DFT results

r²SCAN predicts that bcc W symmetric tilt Σ9 (114)/[1-10] GB with Ru solute (A = 0.85 nm² per solute) (remark: this method missed its lab check) has an E_seg,min (from a bulk W substitutional site, negative if bound) of -1.51 eV.